DFT results

LiMgPdSn [F-43m] by DFT (r2SCAN) → ΔEf -0.61 eV atom⁻¹
AlGaInN₂P [C2] by SevenNet-l3i5 (machine-learned potential) → ΔEf -0.31 eV atom⁻¹
InScZn [P-62m] by DFT (LDA) (remark: doubtful: it includes the strain energy of another functional's geometry) → ΔEf -0.35 eV atom⁻¹
Se₆TaTe₂W₃ [Pmm2] by rVV10 → ΔEf -0.38 eV atom⁻¹
O₃Se₃Sn₄Te₂ [Pm] by DFT-PBEsol (remark: doubtful: it includes the strain energy of another functional's geometry) → ΔEf -0.50 eV atom⁻¹
Fe₂GaTi₃ [P4/mmm] by hybrid DFT (HSE06) (remark: doubtful: it includes the strain energy of another functional's geometry) → ΔEf -0.08 eV atom⁻¹
VPd [Pnma] by vdW-DF3-opt2 → ΔEf -0.16 eV atom⁻¹
Al₄Ge₂NiY [R-3m] by DFT (r2SCAN) → ΔEf -0.57 eV atom⁻¹
Al₃CoNiRh [P3m1] by DFT (LDA) (remark: doubtful: it includes the strain energy of another functional's geometry) → ΔEf -0.78 eV atom⁻¹
BaPtO3 [P63mc] by hybrid DFT (HSE06) (remark: doubtful: it includes the strain energy of another functional's geometry) → ΔEf -1.60 eV atom⁻¹
Co₄FePt₅ [Pmmm] by DFT (r2SCAN) → ΔEf -0.20 eV atom⁻¹
Br₃RbV [P6₃/mmc] by OFR2 (remark: doubtful: it includes the strain energy of another functional's geometry) → ΔEf -1.52 eV atom⁻¹
Co₂RuTa [I4/mmm] by DFT-PBEsol → ΔEf -0.18 eV atom⁻¹
CdSSe₄Zn₄ [I-4m2] by DFT (LDA) (remark: doubtful: it includes the strain energy of another functional's geometry) → ΔEf -0.67 eV atom⁻¹
Au₇CuPd₂Sn₆ [Pm] by r2SCAN+D3(BJ) → ΔEf -0.13 eV atom⁻¹
Co₄Ir₈Mo₃Ta [Cm] by hybrid DFT (HSE06) → ΔEf -0.14 eV atom⁻¹
Sr2NiSi3 [P-62m] by DFT-PBEsol → ΔEf -0.53 eV atom⁻¹
As₂La₅SSc [Cm] by DFT (r2SCAN) → ΔEf -1.21 eV atom⁻¹
Pt₅Ta₄ [I4/mmm] by DFT-PBEsol → ΔEf -0.52 eV atom⁻¹
MoN₆Nb₅ [P-31m] by DFT-PBEsol → ΔEf -1.10 eV atom⁻¹
SSbSc₄SeTe [P2/m] by DFT (LDA) → ΔEf -1.59 eV atom⁻¹
In6Al3GaP4As6 [Pm] by hybrid DFT (HSE06) → ΔEf -0.42 eV atom⁻¹
F₄K₂Ni [I4/mmm] by r2SCAN+rVV10 (remark: not the ground state) → ΔEf -2.76 eV atom⁻¹
FeSbZr [P6₃mc] by hybrid DFT (HSE06) (remark: doubtful: it includes the strain energy of another functional's geometry) → ΔEf -0.43 eV atom⁻¹
RhRuTiZn [F-43m] by DFT (r2SCAN) → ΔEf -0.62 eV atom⁻¹
Ag3Cu2 [P4/mmm] by mBEEF (remark: doubtful: it includes the strain energy of another functional's geometry) → ΔEf 0.05 eV atom⁻¹
In₃O₁₄ScSi₄ [R-3m] by DFT (r2SCAN) → ΔEf -2.67 eV atom⁻¹
BaMgGe [Pnma] by DFT (r2SCAN) → ΔEf -0.59 eV atom⁻¹
Ag₁₀HfTi [I4/mmm] by SevenNet-0 (machine-learned potential) → ΔEf 0.03 eV atom⁻¹
Ca2Bi2TeSe3Br2 [Cm] by PET-OMat-S+D3(BJ) (machine-learned potential) → ΔEf -1.21 eV atom⁻¹
SnGeTe3 [P-31m] by PET-OMAD-S (machine-learned potential) (remark: doubtful: it includes the strain energy of another functional's geometry) → ΔEf -0.11 eV atom⁻¹
AuInPd₂Sn₂ [P-3m1] by DFT-PBEsol → ΔEf -0.30 eV atom⁻¹